DFT results

Task: estimate the LAK on r2SCAN geometries result for a Zn atom (with a share of the trapped electrons; neighbours O at 1.93, 1.95 and 2.47 Å; nearest metal Zn at 2.51 Å; 1.41 Å from the defect) at an O vacancy (charge 0; the missing O was bonded to 1 Ga and 3 Zn; nearest metals Zn at 1.4 Å, Zn at 1.8 Å, Zn at 1.8 Å, Ga at 3.2 Å and Zn at 3.2 Å) in amorphous Ga-Zn oxide (Ga:Zn = 1:2) (remark: such values missed their lab check; a learned potential made the glass; includes a lasting rearrangement of the glass).
Answer: C_Q(⁶⁷Zn) 38.8 MHz and asymmetry parameter η of the electric field gradient tensor 0.43

Task: estimate the HSE06 on r2SCAN geometries result for a Zn atom (bonded to 4 O; 3.03 Å from the defect) at an O vacancy holding two H (charge 0; as two H on metals; the missing O was bonded to 3 In and 1 Zn; nearest metals In at 2.0 Å, In at 2.1 Å, Zn at 2.5 Å, In at 2.6 Å and Zn at 3.2 Å) in a-InGaZnO (In:Ga:Zn = 2:1:3) (remark: such values missed their lab check; a learned potential made the glass).
Answer: C_Q(⁶⁷Zn) -25.5 MHz